DFT results

CuBa2SbTe (P63/mmc) was studied in HSE06, where its computed band gap equals 0.85 eV.

Within r2SCAN, WMn2Co4Ga (P4/mmm) is found to have a volume of 12.2 Å³ per atom.